Q: What does rVV10 give for NaSnCl3 (Cmc21) (on the lattice of NaSnBr3)?
A: The calculated min. direct gap is 2.814 eV.

Q: What does HISS give for GeSi5C6 (Pmm2) (on the lattice of SnSi5C6)?
A: The calculated min. direct gap is 2.700 eV.

Q: What does B1WC give for trigonal BaSr₂Bi₂ (P3̄m1, trigonal) (in the unit cell of BaSr₂Sb₂)?
A: The calculated min. direct gap is 1.194 eV.

Q: What does RS-DDH give for HfZr2C3 (P3m1) (+0.8% biaxial strain in the (0001) plane)?
A: The calculated min. direct gap is 0.736 eV.